DFT results

When an In-vacancy defect near the Al₂O₃–In₀.₅Ga₀.₅As(001) (cation-terminated) interface (3.3 Å into the In0.5Ga0.5As from interface 2, the lower cation-terminated (001) face of In0.5Ga0.5As against Al2O3, at a site bonded to 4 As) is calculated with DFT-r2SCAN (remark: one site in one model; one charge is only metastable; the defect moves or rebonds away from this site; not converged with the cell's size; the same calculation in HSE06 missed its lab check), the transition level above valence band of In0.5Ga0.5As (+3/+2) is 0.56 eV.